DFT results

ordered W0.5Mo0.5Te2 in Pm by PBE+D3(BJ) → density of states within about 0.4 eV of the Fermi level 0.324 states/eV per atom